With DFT (PBEsol), we obtain for KLi2As in R-3m a θ_D from elastic constants of 303.5 K.
With DFT (PBEsol), we obtain for LuMgNO in P4/mmm a θ_D from elastic constants of 578.8 K.
Calculations on GaAsO4 in Cmmm with DFT (PBEsol) yield a θ_D from elastic constants of 672.7 K.
Calculations on KAlSeS in C2 with DFT (PBEsol) yield a θ_D from elastic constants of 160.9 K.
Calculations on WInO4 in C2/m with DFT (PBEsol) yield a θ_D from elastic constants of 463.3 K.
With DFT (PBEsol), we obtain for Sr2AuAl in R3m a θ_D from elastic constants of 144.1 K.
Calculations on InAlBP3 in Cm with PET-MAD-S 1.6 (machine-learned potential) yield a θ_D from elastic constants of 492.1 K.
With SG4, we obtain for ordered Cs0.5Rb0.5LiS in P4mm a θ_D from elastic constants of 238.1 K.
Calculations on Nb10CoIr in C2/m with MACE-MPA-0 (machine-learned potential) yield a θ_D from elastic constants of 316.0 K.
With DFT (PBEsol), we obtain for SrZnO2 in P3121 a θ_D from elastic constants of 331.8 K.
With SevenNet-l3i5 (machine-learned potential), we obtain for AgAuCdGeTe4 in I-4 a θ_D from elastic constants of 134.4 K.
With DFT (PBEsol), we obtain for ordered Mg0.8Zn0.2S in I-4m2 a θ_D from elastic constants of 344.9 K.
Calculations on SrInClBr2 in P21/m with DFT (PBEsol) yield a θ_D from elastic constants of 133.8 K.
With DFT (PBEsol), we obtain for Fe2BiSbO8 in Immm (remark: not the ground state; doubtful) a θ_D from elastic constants of 470.8 K.
With DFT (PBEsol), we obtain for SrCd5Se6 in C2/m a θ_D from elastic constants of 241.0 K.
Calculations on Mg2ZrCu in P4/mmm with DFT (PBEsol) yield a θ_D from elastic constants of 340.2 K.